Computed values

Formula; Symmetry; Method; Result
Au₂Ba₃Sn₇; No. 65; DFT-r2SCAN; "interband ε2 (0.5 eV) 64; interband ε2 (0.75 eV) 55; interband ε2 (1 eV) 47; interband ε2 (1.25 eV) 34; interband ε2 (1.5 eV) 25; interband ε2 (2 eV) 17"
NaFeCr2O8; C2/m; DFT-HSE06; computed band gap 3.10 eV
SSe; No. 70; r2SCAN+rVV10; "hole mass (along a) 0.82 m_e; hole mass (along c) 1.1 m_e; hole mass (along b) 1.3 m_e"
C₅Ti₈; No. 166; DFT-r2SCAN; nearest neighbours (Ti–C) 2.07 Å
Nb₂Ru₅Si; No. 55; DFT-r2SCAN; energy of formation -0.44 eV per atom
Na₂PuSe₆Zr₂; No. 12; r2SCAN+rVV10; net moment 0.00 μB per atom
AuGaN₂Zr₄; No. 187; DFT-r2SCAN; "reflectance (450 nm) 47 %; reflectance (550 nm) 54 %; reflectance (633 nm) 56 %; reflectance (650 nm) 57 %"
AlCe₃CrS₇; No. 173; DFT-r2SCAN; net moment 0.58 μB per atom
As₃CaRh₄Sr₂; No. 115; DFT-r2SCAN; "interband ε2 (3 eV) 11; interband ε2 (5 eV) 5.3"
MnS₆TiZr₂; No. 146; DFT-r2SCAN; "states at the Fermi level per eV per atom of its element (Mn 3d) 0.099; states at the Fermi level per eV per atom of its element (Zr 4d) 0.22; states at the Fermi level per eV per atom of its element (Ti 3d) 1.05; states at the Fermi level per eV per atom of its element (S 3p) 0.037"
F₆In₂Si; No. 69; r2SCAN+rVV10; "mean Bader charge (In) 0.92 e; mean Bader charge (Si) 3.41 e; mean Bader charge (F) -0.88 e"
Na2UPuBr8; P2/m; r2SCAN+U; magnetisation 0.22 T